vanadium disilicide (No. 180), isolated [0001] nanowire with a diameter of 0.95 nm, made, 36 atoms per repeat, as V12Si24 by RPBE on rescaled r²SCAN geometries (remark: this method missed its lab check on elements' work functions) -> work function 4.24 eV
tantalum phosphide (No. 109), freestanding (001) thin film (t = 1.14 nm), 8 atomic layers, unlike faces with the top one Ta-terminated, with 9 N atoms/nm² adsorbed in an ordered layer on the top face by r2SCAN (remark: this method missed its lab check on elements' work functions) -> work function (mean of the top and bottom faces) 6.33 eV
initially bare CoSi2(111), ending in a Si-Co-Si trilayer, after adsorbing 0.9 N per nm², 1.10 nm² cell by RPBE//r²SCAN+rVV10 (remark: a rebuilt layer, which a real surface needn't reach; r2SCAN+rVV10's magnetism here may be an artefact) -> work function 4.78 eV, change in work function from the unmodified surface -0.27 eV
OsAl (No. 221), freestanding (110) thin film (t = 1.48 nm), 7 atomic layers by r2SCAN (remark: this method missed its lab check on elements' work functions) -> work function 4.88 eV
adlayer of MeCp on Al-terminated D023-ZrAl3(110), 1.47 nm² cell by rev-vdW-DF2 -> work function (0.7 per nm²) 3.95 eV, mean Bader charge per adsorbate (0.7 per nm²) -0.80 e, work function (1.4 per nm²) 3.90 eV, mean Bader charge per adsorbate (1.4 per nm²) -0.81 e, work function (2.0 per nm²) 3.82 eV, mean Bader charge per adsorbate (2.0 per nm²) -0.80 e
NiSi2 (Fm-3m), free-standing 1.24 nm thick (111) film, 12 atomic layers, both faces Si-terminated and cut 0.78 Å above the next Ni layer, with 8 N atoms/nm² adsorbed in an ordered layer on the top face by PBEsol on rescaled r²SCAN geometries (remark: this method missed its lab check on elements' work functions) -> work function (mean of the top and bottom faces) 5.53 eV
cobalt aluminide (No. 221), isolated [110] nanowire with a diameter of 1.91 nm, made, 102 atoms per repeat, as Al51Co51 by PBEsol (remark: this method missed its lab check on elements' work functions) -> work function 4.38 eV
nickel monosilicide (No. 62), isolated [001] nanowire with a diameter of 1.51 nm, made, 84 atoms per repeat, as Ni42Si42 by PBEsol on rescaled r²SCAN geometries (remark: this method missed its lab check on elements' work functions; partly reconstructed from the ideal cut) -> work function 4.65 eV
initially bare ZrN(100), after adsorbing 4.8 Br per nm², 0.84 nm² cell by rev-vdW-DF2//r²SCAN+rVV10 -> work function 5.61 eV, change in work function from the unmodified surface 2.89 eV
H-covered Ag(111) at a coverage of 27.8 H atoms/nm², starting from the clean surface, 0.86 nm² cell by RPBE//r²SCAN+rVV10 (remark: a rebuilt layer, which a real surface needn't reach; r2SCAN+rVV10 missed its lab check on level shifts) -> work function 4.71 eV, change in work function from the unmodified surface 0.45 eV
niobium disilicide (No. 180), isolated [2-1-10] nanowire with a diameter of 1.18 nm, made, 36 atoms per repeat, as Nb12Si24 by r2SCAN (remark: this method missed its lab check on elements' work functions; partly reconstructed from the ideal cut; magnetic here, unlike the bulk, perhaps spuriously) -> work function 4.20 eV
copper dialuminide (No. 140), freestanding (110) thin film (t = 0.99 nm), 9 atomic layers, both faces Al-terminated and cut 1.35 Å above the next Al layer, with 4.9 Cl atoms/nm² adsorbed in an ordered layer on the top face by PBEsol on rescaled r²SCAN geometries (remark: this method missed its lab check on elements' work functions) -> work function (mean of the top and bottom faces) 4.44 eV